DFT results

Calculations on SiH3F adsorbed on Si-terminated TaSi2(10-12) with rev-vdW-DF2 (remark: this method missed its lab check on binding energies; some starts fell apart, so it may be short-lived) yield a ΔG_ads (harmonic approximation, 200 °C, 10 Pa) of 0.25 eV, a ΔG_ads (harmonic approximation, 300 °C, 10 Pa) of 0.51 eV and a ΔG_ads (harmonic approximation, 400 °C, 10 Pa) of 0.76 eV.

Calculations on the transition state of the first step of aqueous silicon–nitrogen bond cleavage by H3PO4 in the silicon nitride model compound SiH(OH)2–NHSiH3 (3 further explicit waters, etchant at 1 mol/L, associative path; at this point: Si-O forms and H transfer) with ωB97M-V/SMD//B3LYP-D4 yield a Wiberg bond order (WBO) of the silicon–nitrogen bond to the leaving group of 0.43, a net atomic charge of the silicon centre from intrinsic atomic orbitals of 1.60 e, an IAO charge on the leaving N of -0.94 e and a Si-O Wiberg bond order (forming bond) of 0.39.

Calculations on the reaction Si-O + HCl → Si-Cl + H-O of one molecule with one Si-O bond in amorphous SiO2 containing one OH for every six silicon atoms (simulated as Si36O75H6) (lowest found in a search over such bonds) with r²SCAN on r²SCAN+rVV10 geometries (remark: the same calculation in r2SCAN+rVV10 missed its lab check on reaction energies; the glass is a bond-switching model) yield an energy of the product minus that of the free molecule plus the empty glass of 0.03 eV.

Calculations on S at the symmetric Σ7 (21-30)[0001] tilt GB in hexagonal close-packed Ru (substituting for Ru, 1.64 solute atoms per nm²) with LAK + Landauer transport (remark: the same calculation in r2SCAN missed its lab check on pure metals' clean boundaries; may not be converged) yield a Δγ_GB (specific resistance change from the clean GB) of 0.127 fΩ m², a resistance-area product of 0.706 fΩ m², a R̄ of 50.9 % and an areal Landauer conductance of 0.7213 ×10¹⁵ S/m².

With DFT (r2SCAN), we obtain for N on O's site in amorphous InGaZnO4 (mean over sites) (remark: a learned potential made the glass; not checked against measurements, and a related check on crystals missed) a (-/+) defect level above the top of the valence band of 0.63 eV.

Calculations on gaseous InMe(GeH3) (name: (germyl)(methyl)indium) with ωB97M-V//ωB97X-D3(BJ) (remark: not checked against measurements) yield an adiabatic ionisation potential (AIP) of 5.92 eV.

Calculations on an O atom (bonded to C and Ni; one of 4 alike) of gaseous bis(acetylacetonato)nickel (Ni(acac)2) (isolated molecule) with PBEsol ΔSCF on r²SCAN+rVV10 geometries (remark: its lab check passed, but lacked some of these elements) yield an O 1s core ionization energy (vacuum-level reference, calibrated using one measured peak) of 537.21 eV and an O 1s binding energy shift relative to O bonded to 2 H in gas-phase H2O of -2.69 eV.

With r²SCAN+rVV10, we obtain for ReF6 adsorbed on hydroxylated α-cristobalite SiO2(101) with 4.9 single Si–OH groups per nm² (coverage 0.61 per nm², intact) a deformation energy of the substrate of 0.01 eV, an adsorbate distortion energy of 0.01 eV, an interaction energy between the distorted adsorbate and distorted surface of -0.42 eV and a non-local dispersion part of the adsorption energy of -0.25 eV.

With CCSD(T)//PBE0-D3(BJ), we obtain for the gas-phase reaction BaMe2 → BaMe + Me (remark: not checked against measurements) a bond dissociation enthalpy, ΔH_298 of 189.8 kJ mol⁻¹.

Calculations on the reaction O-H* + Hf(NMe2)4 → O-Hf(NMe2)3* + HNMe2 (Hf(NMe2)4 = tetrakis(dimethylamido)hafnium) at a full inhibitor layer of 3-hexyne (bound by hexyne + H* → C6H11*; 2.7 per nm²), less one molecule per cell, on amorphous TiO2 with 4.1 OH per nm² (1.46 nm² cell, gas at 10 Pa) with transition-state theory on optB88-vdW//r²SCAN+rVV10 (remark: not checked against measurements; from a constrained structure, not a true saddle; one patch of a glass that a learned potential made; the top may be a constrained point on the way into the layer; with estimated vibrations) yield an Arrhenius activation energy referenced to the adsorbed state at 250 °C of 0.49 eV, a log10 of the rate constant from the adsorbed state in s⁻¹ at 250 °C of 7.3, a log10 of the back-reaction rate constant in s⁻¹ at 250 °C of -2.6 and a base-10 logarithm of the reactive sticking coefficient, 250 °C of -2.0.

With transition-state theory on rev-vdW-DF2//r²SCAN+rVV10 (no better than guessing on published processes), we obtain for the initial uptake of (cyclopentadienyl)tris(dimethylamido)hafnium after the inhibitor N,N-dimethylaniline (100 Pa; a full layer wherever it stays) on bare Ru(0001) versus amorphous HfO2 with 6.7 OH per nm² (precursor at 10 Pa) (remark: this method missed its lab check on sticking probabilities; first steps on ideal surfaces, not a film's selectivity; one patch of a glass that a learned potential made; this approach missed its lab check on selectivity; uptake on Ru(0001) may be too high) a log10 of the Ru(0001)/HfO2 uptake rate ratio at 150 °C of -18.4, a log10 of the Ru(0001)/HfO2 uptake rate ratio at 250 °C of -17.0 and a log10 of the Ru(0001)/HfO2 uptake rate ratio at 350 °C of -15.7.

With ωB97X-D3(BJ), we obtain for gaseous GaMe2(NC4H8)⁻ (doublet, anion of: dimethyl(pyrrolidino)gallium) (remark: the ion is at best metastable) a Hirshfeld charge of the gallium atom of 0.09 e, a Hirshfeld charge on each CH3 ligand of -0.32 e, a Hirshfeld charge on the pyrrolidino ligand of -0.44 e, an unpaired spin population on gallium from Hirshfeld analysis of 0.69, a Hirshfeld spin population on each methyl ligand of 0.09 and a Hirshfeld spin population on the pyrrolidino ligand of 0.12.